Q: What does r2SCAN meta-GGA give for a Zn atom (bonded to 5 O; 3.71 Å from the defect) at interstitial H (charge -1; as a hydroxyl; nearest metals Ga at 2.4 Å, Ga at 2.5 Å, Zn at 2.5 Å, Ga at 2.7 Å and Ga at 2.9 Å) in amorphous Ga-Zn oxide (Ga:Zn = 1:1) (remark: such values missed their lab check; a learned potential made the glass; metals trap two of the electrons, and in HSE06 such forms are almost never as stable as charge +1; includes a lasting rearrangement of the glass)?
A: The nuclear quadrupole coupling constant C_Q of ⁶⁷Zn is 13.3 MHz and the asymmetry ηQ of the quadrupole coupling tensor is 0.79.

Q: What does PBEsol ΔSCF on r2SCAN+rVV10 geometries give for a surface Ni atom (bonded to 6 Al and 4 Ni, and to Mo of the adsorbate; 0.1 Å below the adsorbate-free surface's top heavy atom; one of 2 alike) beside reacted Mo(CO)6 (split into C5MoO5 (on Al and Ni) and CO (on Ni)) on bare NiAl(110) surface (coverage 1.08 per nm²) (remark: its lab check passed, but had no case like this; other products may be lower)?
A: The Ni 2p3/2 binding energy (referenced to the Fermi level, calibrated to one measured line) is 852.58 eV and the Ni 2p3/2 core-level shift with respect to the substrate line is -0.29 eV.

Task: estimate the r2SCAN+rVV10//rev-vdW-DF2 result for SiO* dissociation to O* and Si* on the Al/Ir-terminated IrAl(110) surface (remark: not checked against measurements; a pose that displaces a surface atom is lower).
Answer: reaction energy at infinite separation of the adsorbed species 0.23 eV

Q: What does ωB97M-V//ωB97X-D3(BJ) give for gaseous Mo((CH3)3CNH)Cl3 (remark: the singlet is spin-contaminated, so the true gap may be twice this)?
A: The singlet energy relative to the triplet is 29.8 kJ/mol.

Task: estimate the r2SCAN+rVV10 result for the band of the Ru-O stretch of O bonded to Mo and Ru (one mode per cell) at the reacting site after the step MoOCl4 → MoOCl3* + Cl* on Ru(0001) (clean) (1.0 nm² cell) (remark: such values missed their lab check in r2SCAN+rVV10; the product may have lower forms).
Answer: harmonic vibrational frequency 393 cm-1

Q: What does transition-state theory on rev-vdW-DF2//r2SCAN+rVV10 give for the reaction MoCl5 → MoCl4* + Cl* at a full inhibitor layer of hexafluoroacetylacetone (enol) (bound by Hhfac → C5HO2F6* + ½ H2; 2.6 per nm²), less one molecule per cell, on bare Mo(110) slab (1.54 nm² cell, gas at 10 Pa) (remark: not checked against measurements; an upper limit; with estimated vibrations)?
A: The log10 of the reaction probability at 400 °C is 0.0.

Task: estimate the RPBE//rev-vdW-DF2 result for a (210)-oriented surface of TiSi (titanium silicide) (space group Pnma, no. 62) (outer planes as cut: Si2/Si2/Ti2/Ti2 at depths of 0.0/1.6/1.8/2.3 Å, axes: 6.5 × 3.6 × 5.0 Å) (remark: not checked against measurements).
Answer: E_vac − EF 4.92 eV

Q: What does r2SCAN+rVV10 give for the etch step (*Si)2(*SiCl)GeCl + Cl2(g) → (*Si)2GeCl2 + *SiCl2 (Cl2 breaking the Ge-Si dimer bond; Ge in place of the reacting Si atom) on dimer-reconstructed Si(100)-(2×1) surface with each dimer atom capped by one Cl (1.18 nm² cell) (remark: its electronic state is in doubt)?
A: The ΔE_ZPE for the barrier measured from the adsorbed state is -0.03 eV and the ZPE correction to the transition-state energy (vs. separated reactants) is -0.02 eV.

Q: What does r2SCAN+rVV10//rev-vdW-DF2 give for CH₃N(CH₃)CH₂CH₂NCH₃ on Si-terminated CoSi₂(111) (remark: the same calculation in rev-vdW-DF2 missed its lab check)?
A: The ΔEf (vs. CH₄(g), NH₃(g), H₂(g)) is 3.73 eV.

Task: estimate the transition-state theory on ωB97M-V//r2SCAN+rVV10 result for the reaction N-H* + RuCp2 → N-Ru(C5H5)* + CpH (RuCp2 = bis(cyclopentadienyl)ruthenium) at a full inhibitor layer of acetylacetone (enol) (bound by Hacac + NH2* → C5H7O2* + NH3; 3.4 per nm²) on amorphous Si₃N₄ with surface densities of 4.3 NH₂ and 4.3 NH per nm² (1.16 nm² cell, gas at 10 Pa) (remark: not checked against measurements; from a constrained structure, not a true saddle; its edge-sharing tetrahedra may be unusually reactive; one patch of a glass that a learned potential made; the slab has a lower form; with estimated vibrations).
Answer: Arrhenius activation energy referenced to the adsorbed state at 250 °C 6.44 eV, base-10 logarithm of the unimolecular rate constant from the adsorbed state in s⁻¹ at 250 °C -50.3 and log10 of the reaction probability at 250 °C -60.7

Q: What does r2SCAN with semicore states give for an In atom (bonded to 6 O at 2.07 to 2.32 Å) in amorphous mixed oxide of indium, gallium and zinc in the atomic proportions 2:1:1 (defect-free, quenched sample 3) (remark: such values missed their lab check, which had only other elements; a learned potential made the glass)?
A: The ¹¹⁵In nuclear quadrupole coupling constant (C_Q) is -237 MHz.

Q: What does ωB97M-V without VV10//ωB97X-D3(BJ) give for gaseous Ru(EtCp)Me(CO) (name: carbonyl(ethylcyclopentadienyl)(methyl)ruthenium) (remark: not checked against measurements)?
A: The orientationally averaged static electronic polarizability is 20.8 Å³.